First-principles data

Compound	Case	Method	Remark	max. host atom displacement [Å]	Host strain energy E_strain [eV]
subsurface interstitial F under the Ir(100) surface	1.7 F atoms/nm², most stable site 2.15 to 4.3 Å deep	rev-vdW-DF2	the real surface reconstructs, unlike this one	0.54	3.72
interstitial F in the Ti(0001) subsurface	1.9 fluorine atoms per nm², in the most stable of the sites lying 2.15 to 4.3 Å under the surface	rev-vdW-DF2	magnetic, but relaxed without spin	0.19	0.26
S_ad on the (110) face of Rh	1.6 S atoms per nm², energetically preferred site	rev-vdW-DF2	-	0.12	0.12
interstitial phosphorus just below the Si/Ti-terminated (0001) surface of Ti5Si3	2.1 phosphorus atoms per nm², in the most stable of the sites lying 2.15 to 4.3 Å under the surface	rev-vdW-DF2	-	0.19	0.37